Simulation summary

| formula | space group | system | theory | remark | result |
|---|---|---|---|---|---|
| rhombohedral Cs3MoO3F3 | R3 | - | DFT-PBEsol | - | effective mass of electrons 2.93 m₀ |
| monoclinic TiPdAu6 | C2/m | - | EAM (force field) | without LO-TO splitting | highest Γ-point phonon frequency 196 cm-1 |
| trigonal CoCu | P-3m1 | - | DFT (LDA) | - | mean atomic volume 10.5 Å3/atom |
| YRh3B | Pm-3m | on the lattice of ScRh3B | vdW-DF-cx | - | electronic DOS in a window of about ±0.2 eV centered on the Fermi energy 0.648 states/eV per atom |
| rhombohedral RbAuF6 | R-3 | - | DFT-r2SCAN | - | orientationally averaged effective hole mass (harmonic average) 4.532 m₀ |
| monoclinic Tl2SnSeTe | P21/m | - | DFT-r2SCAN | - | mean atomic volume 34.7 Å3/atom |
| Ta4HfW5 | P4/mmm | - | WC | doubtful: it includes the strain energy of another functional's geometry | formation energy per atom -0.04 eV per atom |
| tetragonal Zn3Se2Te | I-4m2 | uniaxial strain ε = +2% along [100] | DFT-r2SCAN | - | effective mass of electrons 0.12 m₀ |